Simulation summary

According to r2SCAN+rVV10, isolated Y adatom on an unsupported InSe monolayer (remark: the same atoms are lower as another defect; not checked against measurements) has a binding energy of the free neutral atom to the sheet (positive if bound) of 3.52 eV.